First-principles data

When cubic Ba₄CrTa₃O₁₂ (Im3̄m, no. 229) is calculated with r2SCAN+U, the intraband plasma frequency is 2.56 eV, the r.m.s. Fermi speed is 4.28 ×10⁵ m/s, the electrical resistivity times electron MFP is 34.0 ×10⁻¹⁶ Ω m² and the transport spin polarization is -100 %. We ran r2SCAN meta-GGA on orthorhombic ScRhIr₂B₂ (Cmmm, no. 65) and found that its intraband plasma frequency is 3.82 eV, its r.m.s. Fermi speed is 5.58 ×10⁵ m/s, its electrical resistivity times electron MFP is 20.4 ×10⁻¹⁶ Ω m², its minimum plasma frequency is 3.60 eV, its largest principal plasma frequency is 4.16 eV and its ρ × λ (best axis) is 15.0 ×10⁻¹⁶ Ω m². When Sr2IrP (P21/m) is calculated with r2SCAN+rVV10, the intraband plasma frequency is 1.58 eV, the r.m.s. Fermi speed is 2.94 ×10⁵ m/s, the electrical resistivity times electron MFP is 63.9 ×10⁻¹⁶ Ω m², the minimum plasma frequency is 0.44 eV, the largest principal plasma frequency is 2.53 eV and the ρ × λ (best axis) is 25.7 ×10⁻¹⁶ Ω m². When monoclinic La₄SnSbTe₂ (P2/m, no. 10) is calculated with r2SCAN+rVV10, the intraband plasma frequency is 3.03 eV, the r.m.s. Fermi speed is 6.31 ×10⁵ m/s, the electrical resistivity times electron MFP is 33.9 ×10⁻¹⁶ Ω m², the minimum plasma frequency is 3.01 eV, the largest principal plasma frequency is 3.04 eV and the ρ × λ (best axis) is 33.4 ×10⁻¹⁶ Ω m².